Q: What does B2GP-PLYP-D3(BJ)//ωB97X-D3(BJ) give for the gas-phase dissociative ionization e⁻ + AlF3(thf) → AlF2(thf)⁺ + F + 2 e⁻ (thf: tetrahydrofuran) (remark: not checked against measurements)?
A: The thermochemical threshold at 0 K is 12.83 eV.

Task: estimate the PBE0-D3(BJ)//ωB97X-D3(BJ) result for the gas-phase dissociative electron attachment e⁻ + Cu(OAc)2 → Cu(OAc)⁻ (rearranged) + OAc (remark: not checked against measurements).
Answer: thermochemical threshold at 0 K 2.42 eV

Q: What does r²SCAN-D4//ωB97X-D3(BJ) give for the gas-phase dissociative electron attachment e⁻ + BMe2(iPr) → BMe(iPr)⁻ + CH3 (remark: not checked against measurements)?
A: The thermochemical threshold at 0 K is 4.12 eV.

Q: What does r²SCAN-D4//ωB97X-D3(BJ) give for the gas-phase dissociative electron attachment e⁻ + Se(SiMe3)Cl → SeCl + SiMe3⁻ (remark: not checked against measurements)?
A: The thermochemical threshold at 0 K is 2.54 eV.

Task: estimate the PBE0-D3(BJ)//ωB97X-D3(BJ) result for the gas-phase dissociative ionization e⁻ + AlMe2(SiMe3) → AlMe2 + SiMe3⁺ + 2 e⁻ (remark: not checked against measurements).
Answer: thermochemical threshold at 0 K 9.06 eV

Task: estimate the ωB97M-V//ωB97X-D3(BJ) result for O atom elimination from OCH2CF3 upon gas-phase electron capture to leave the CF3CH2⁻ anion (parent molecule: 2,2,2-trifluoroethoxyl radical) (remark: not checked against measurements).
Answer: thermochemical threshold at 0 K 2.47 eV

Q: What does B2GP-PLYP-D3(BJ)//ωB97X-D3(BJ) give for the gas-phase dissociative ionization e⁻ + SiH3Et → SiH2Et + H⁺ + 2 e⁻ (remark: not checked against measurements)?
A: The thermochemical threshold at 0 K is 17.42 eV.

Task: estimate the r²SCAN-D4//ωB97X-D3(BJ) result for the gas-phase ion-pair formation e⁻ + StBu → (CH3)2CS⁺ + CH3⁻ + e⁻ (parent molecule: tert-butanethiyl radical) (remark: not checked against measurements).
Answer: thermochemical threshold at 0 K 9.63 eV

Q: What does ωB97M-V//ωB97X-D3(BJ) give for the gas-phase dissociative ionization e⁻ + AcOnBu → nBu + OAc⁺ (rearranged) + 2 e⁻ (parent molecule: butyl acetate)?
A: The thermochemical threshold at 0 K is 11.46 eV.

Q: What does r²SCAN-D4//ωB97X-D3(BJ) give for the gas-phase ion-pair formation e⁻ + Te(tBu)2 → Te(tBu)⁻ + tBu⁺ + e⁻ (remark: not checked against measurements)?
A: The thermochemical threshold at 0 K is 6.67 eV.

Q: What does r²SCAN-D4//ωB97X-D3(BJ) give for Mo(PF3)⁻ formation through loss of neutral PF3 in DEA to gaseous Mo(PF3)2 (remark: not checked against measurements; a ground state's spin is unsure)?
A: The thermochemical threshold at 0 K is 0.77 eV.

Q: What does ωB97M-V//ωB97X-D3(BJ) give for the gas-phase dissociative ionization e⁻ + AlH2(NHtBu) → AlH2⁺ + NHtBu + 2 e⁻ (remark: not checked against measurements)?
A: The thermochemical threshold at 0 K is 11.40 eV.

Task: estimate the ωB97M-V//ωB97X-D3(BJ) result for the gas-phase ion-pair formation e⁻ + GeHMeCl2 → GeHCl2⁻ + CH3⁺ + e⁻ (remark: not checked against measurements).
Answer: thermochemical threshold at 0 K 10.06 eV

Q: What does B2GP-PLYP-D3(BJ)//ωB97X-D3(BJ) give for electron-impact ion-pair formation from gas-phase As(NH2) giving As⁺ + NH2⁻ (remark: not checked against measurements; a ground state's spin is unsure; an atom's spin-orbit lowering may be too small)?
A: The thermochemical threshold at 0 K is 11.61 eV.

Q: What does ωB97M-V//ωB97X-D3(BJ) give for the dipolar dissociation (DD) channel e⁻ + IrHCl3 → Cl⁻ + [IrHCl2]⁺ + e⁻ (gas phase) (remark: not checked against measurements)?
A: The thermochemical threshold at 0 K is 8.51 eV.

Q: What does PBE0-D3(BJ)//ωB97X-D3(BJ) give for electron-impact dissociative attachment of ZrHCl gas forming ZrCl and H⁻ (remark: not checked against measurements; a ground state's spin is unsure)?
A: The thermochemical threshold at 0 K is 2.37 eV.

Q: What does ωB97M-V//ωB97X-D3(BJ) give for the gas-phase dissociative electron attachment e⁻ + ZnCl2(C2H4) → ZnCl(C2H4) + Cl⁻ (remark: not checked against measurements)?
A: The thermochemical threshold at 0 K is 0.70 eV.

Task: estimate the PBE0-D3(BJ)//ωB97X-D3(BJ) result for dissociative electron ionization of gaseous Cu(O2CH) to rearranged O2CH⁺ + Cu + 2e⁻ (remark: not checked against measurements).
Answer: thermochemical threshold at 0 K 10.98 eV

Task: estimate the PBE0-D3(BJ)//ωB97X-D3(BJ) result for MoO⁻ formation through loss of neutral NH2 in DEA to gaseous MoO(NH2) (remark: not checked against measurements; a ground state's spin is unsure).
Answer: thermochemical threshold at 0 K 2.99 eV

Task: estimate the B2GP-PLYP-D3(BJ)//ωB97X-D3(BJ) result for electron-impact dissociative attachment of SiFClI gas forming SiFI and Cl⁻ (remark: not checked against measurements).
Answer: thermochemical threshold at 0 K -0.66 eV

Task: estimate the B2GP-PLYP-D3(BJ)//ωB97X-D3(BJ) result for the gas-phase dissociative ionization e⁻ + CuCl(NMe3) → CuCl⁺ + NMe3 + 2 e⁻ (remark: not checked against measurements).
Answer: thermochemical threshold at 0 K 12.15 eV

Q: What does r²SCAN-D4//ωB97X-D3(BJ) give for the PtO⁺ + OH + 2e⁻ channel in electron ionization of gas-phase PtO(OH) (remark: not checked against measurements)?
A: The thermochemical threshold at 0 K is 13.60 eV.

Q: What does ωB97M-V//ωB97X-D3(BJ) give for the gas-phase dissociative ionization e⁻ + Si(OH)(OMe)3 → Si(OMe)3 + OH⁺ + 2 e⁻ (remark: not checked against measurements)?
A: The thermochemical threshold at 0 K is 18.92 eV.

Task: estimate the B2GP-PLYP-D3(BJ)//ωB97X-D3(BJ) result for electron-impact ion-pair formation from gas-phase Sr(O2CH) giving Sr⁺ + O2CH⁻ (remark: not checked against measurements).
Answer: thermochemical threshold at 0 K 6.90 eV